[PBE] Pb2ZnS2Se [P3m1, #156] (remark: doubtful): mean electron mass = 0.29 electron masses
[r2SCAN] BaNb3O6 [R3m]: density of states within about 0.2 eV of the Fermi level = 0.309 states/eV per atom
[PBE] Hf2PtNiGe2 [P-4m2, #115], (001) biaxial strain, ε = -1% (remark: without LO-TO splitting): top optical phonon = 237 cm⁻¹
[PBEsol] Sn9Si7 [Cmm2, #35], (001) biaxial strain, ε = +1.6%: energy relative to the unstrained cell = 3.851 meV/atom, mean in-plane stress, positive in tension = 1.437 GPa
[PBEsol] FePtPd2 [Fm-3m, #225]: density of states within about 0.2 eV of the Fermi level = 0.839 states/eV per atom, mean Fermi velocity = 2.967 10⁵ m/s, spin polarisation near the Fermi level = -20.63 %, largest spin moment on one atom = 3.215 μB
[PBEsol] otavite (CdCO3) [R-3c, #167], (10-10) biaxial strain, ε = +0.75%: mean electron mass = 0.58 electron masses
[AM05] Mn3InN [Pm-3m, #221]: net moment = 0.66 μB per atom [experimental value: saturation moment per atom = 0.618 μB (perovskite, ferromagnetic, per Mn atom)]
[r²SCAN+rVV10] Pb4SSeTe2 [Pm, #6]: theoretical band gap = 0.63 eV
[MACE-MPA-0 (machine-learned potential)] Ru2CoNiSi8 [R3m, #160]: lowest optical phonon at the zone centre (negative if imaginary) = 56.09 cm⁻¹
[PBE] Fe2Co3Pd3 [P-4m2]: density of states within about 0.2 eV of the Fermi level = 0.772 states/eV per atom, spin polarisation near the Fermi level = -62.50 %, largest spin moment on one atom = 3.107 μB
[PBE] Cd2SeTe [P-6m2, #187]: density of states within about 0.2 eV of the Fermi level = 0.149 states/eV per atom, mean Fermi velocity = 3.753 10⁵ m/s
[PET-OMAD-S+D3(BJ) (machine-learned potential)] GaAlP2 [P-4m2, #115], lattice fixed to that of GaAlAs2: elastic constant C44 = 52.22 GPa